SrNbNO₂ in I4cm, No. 108, +1% uniaxial strain along [110], other dimensions held by DFT-HSE06 → lowest optical phonon frequency at Γ (imaginary shown as negative) 37.94 cm^-1
Zr₃O in R3̄c, No. 167 by HISS → lowest optical phonon frequency at Γ (imaginary shown as negative) 127.4 cm^-1